DFT results

* HfO2/SiO2 on Si(110), O atom (bonded to 2 Si at 1.62 to 1.65 Å with an angle of 140°; 4.4 Å from the defect's centre; 0.6 Å into the amorphous SiO2 from the Si/SiO2 interface at the channel's lower face) at interstitial H (charge -1; 0.6 Å into the amorphous SiO2 from the SiO2/HfO2 interface nearest the channel's lower face) in a stack: HSE06 ΔSCF (remark: atoms' shifts narrowly missed their lab check; one small model of the interface) O 1s core-level shift (CLS) referenced to the same atom in the defect-free cell -0.16 eV
* MgO, point defect Re_Mg, +2 charge state with 3 unpaired e⁻: HSE06 hybrid DFT distance between Re and its 6 nearest O neighbours 2.04 Å, harmonic rhenium–oxygen stretch constant for the 6 closest oxygen atoms 10.2 eV/Å²
* initially clean Si(100)-p(2×2) buckled-dimer surface with Cl at a coverage of 10.2 × 10¹⁴ cm⁻², one impact of a neutral 35 eV Ar atom, perpendicular incidence, path 1.55 Å from one Cl lying 0.7 Å below the top and 1.81 Å from a second Cl lying 1.9 Å below the top, slab temperature 0 K, at the time of largest force on the projectile: RPBE on r2SCAN geometries (remark: not checked against measurements; one trajectory, not a mean) potential energy V (zero for the slab at rest with the projectile far away) 9.36 eV
* cubic Y₂O₃, Al_Y–Si_Y pair, C1 geometry, q = +1: HSE06 at r2SCAN's lattice average distance between the defect Si atom and 4 neighboring O atoms 1.678 Å, average distance between the defect Al atom and 2 neighboring O atoms 1.845 Å
* substitutionally doped 2H-WSe₂ (P63/mmc, Re on W, site fraction 12.5%, N_Re = 2.0×10²¹ cm⁻³), bulk vdW solid, neutral dopant array, undoped-host lattice parameters from r2SCAN+rVV10, site point group mm2, SOC off: HSE06 on r2SCAN+rVV10 geometries (remark: not checked against measurements; another form is close in energy, and other methods may prefer it; its carriers are neither clearly free nor bound) valence-band shift ΔE_v relative to the undoped crystal, aligned at the host cores -0.121 eV, spectral weight retained by the valence band edge 93 %, percentage contribution of rhenium to the valence band maximum (VBM) 7.6 %
* wurtzite GaN (P63mc), Cd on Ga's site next to F on N's site, in its lowest form at each charge: HSE06 hybrid DFT (remark: a charge isn't stable at this strain; not checked against measurements) Fermi level above E_V at which the stable charge state changes between +1 and -1, with +2% biaxial strain in the (001) plane 3.046 eV
* the reaction Zn(C2H5)2* → Zn(C2H5)* + C2H5* on Ru(0001) precovered with 9.8 O per nm², 1.02 nm² cell: harmonic transition-state theory on r2SCAN+rVV10//rev-vdW-DF2 (remark: the same calculation in rev-vdW-DF2 missed its lab check on clean surfaces' barriers; it may split as it lands; may be too fast, as any rise to the separated fragments isn't counted) log₁₀ of the forward rate constant k_f (s⁻¹) at 200 °C 12.7, log₁₀ of the forward rate constant k_f (s⁻¹) at 300 °C 12.7, log₁₀ of the forward rate constant k_f (s⁻¹) at 400 °C 12.8
* mercury-doped GaAs (F-43m) with a dopant concentration of 6.9×10²⁰ atoms/cm³ (3.12% of the gallium replaced), neutral dopants on a regular lattice, r2SCAN cell of the dopant-free crystal: r2SCAN meta-GGA (remark: not checked against measurements) computed bandgap shift caused solely by the dopants' lattice strain -0.053 eV
* *C₂H₅ → *CH₃ + *CH₂ on the Al-terminated (100) facet of NiAl: harmonic transition-state theory on optB88-vdW//rev-vdW-DF2 (remark: the same calculation in rev-vdW-DF2 missed its lab check on barriers) log₁₀ of the forward rate constant k_f (s⁻¹) at 200 °C -4.5, log₁₀ of the forward rate constant k_f (s⁻¹) at 300 °C -1.4, log₁₀ of the forward rate constant k_f (s⁻¹) at 400 °C 0.7, common logarithm of the rate constant of the back reaction in s⁻¹ per site, at 300 °C and unit coverages -8.3
* amorphous In-Ga-Zn-O (In:Ga:Zn = 1:4:1), O vacancy with one H 4.3 Å away (charge 0; as H on metal; the missing O was bonded to 3 Ga; the metals nearest to the vacant site are Ga at 1.7 Å, Zn at 2.0 Å, In at 2.1 Å, Ga at 3.1 Å and Zn at 3.4 Å): HSE06 on r2SCAN geometries (remark: not checked against measurements; a learned potential made the glass; this form is never the stable one in HSE06) overall ESR hyperfine broadening from In, Ga and H nuclei (standard deviation σ) 121.7 mT, overall ESR hyperfine broadening from In, Ga and H nuclei (standard deviation σ, single dominant nucleus excluded) 71.2 mT, spin PR (fraction of the ~170-atom supercell) 0.038
* Zn impurity at the fcc Ir Σ9 (114)[11̄0] symmetric tilt GB, replacing Ir, 0.8 solute atoms per nm²: r2SCAN + Landauer transport (remark: this method missed its lab check on pure metals' clean boundaries; a lower structure may exist; may not be converged) change in specific resistance relative to the clean grain boundary 0.027 fΩ m², RA product 0.577 fΩ m², mean electron reflection probability 54.1 %, area-normalized Landauer conductance 0.9375 ×10¹⁵ S/m²
* monoclinic HfO2(010) between TiN(001) electrodes, O atom (bonded to 1 Al at 1.84 Å and 2 Hf at 2.07 to 2.19 Å; bonded to the added Al; 2.2 Å into the monoclinic HfO2(010) from the electrode's outer plane) at Al on Ti's site (0.4 Å outside the electrode's outer plane) in a stack: LAK ΔSCF on r2SCAN geometries (remark: atoms' shifts narrowly missed their lab check; one small model of the interface; the stack has a lower, rebuilt form; the oxide's binding energies are probably too high) O 1s XPS peak position in binding energy (E_F = 0, calibrated to one measured peak) 530.75 eV
* bond cleavage in CH₃OH* yielding CH₃O* and H* on the (211) facet of Rh after preadsorption of 1.7 C5H4Et per nm², in-plane cell area 1.78 nm²: harmonic transition-state theory on RPBE//rev-vdW-DF2 log₁₀ of the forward rate constant k_f (s⁻¹) at 200 °C 7.1, log₁₀ of the forward rate constant k_f (s⁻¹) at 300 °C 8.1, log₁₀ of the forward rate constant k_f (s⁻¹) at 400 °C 8.8, common logarithm of the rate constant of the back reaction in s⁻¹ per site, at 300 °C and unit coverages 4.2
* Nb₂N (No. 162), interstitial F diffusion: r2SCAN+rVV10 on rescaled r2SCAN geometries (remark: not checked against measurements; one hop wasn't confirmed by a DFT saddle, so a barrier may be higher) diffusion barrier in the (001) plane without zero-point correction 0.66 eV, ZPE-corrected (001) in-plane migration barrier (ZPE from r2SCAN) 0.62 eV
* reaction of [VO₂(C₂H₄O₂)(H₂O)₃]⁺ with C₂H₄O₂ in water to give [VO₂(C₂H₄O₂)₂(H₂O)₂]⁺ and H₂O, ligand, in any protonation state: acetate: ωB97M-V/C-PCM//B3LYP-D4 with no outer waters (remark: not checked against measurements, and ωB97M-V/SMD's mean absolute error on binding constants is 9.3 log units) log_10 K (25 °C) -2.5
* bare (001) surface of C54-TiSi₂, Cl atom (bonded to Si) of intact adsorbed SiH3Cl, adsorbate coverage of 0.64 per nm²: r2SCAN ΔSCF on r2SCAN+rVV10 geometries (remark: not checked against measurements; the thin slab distorts; the surface is metastable, as it has a lower form; at best metastable, as a reacted form is lower) Cl 2p3/2 binding energy shift relative to Cl bonded to Si in gas-phase SiH₃Cl (work function of the adsorbate-free surface added) -3.76 eV, Cl 2p3/2 BE shift, initial-state part (adsorbate-free surface WF added, reference: Cl bonded to Si in gas-phase SiH₃Cl) -1.13 eV, Cl 2p3/2 BE shift due to final-state effects, referenced to Cl bound to Si in SiH₃Cl vapor (WF of the adsorbate-free surface added to the BE) -2.63 eV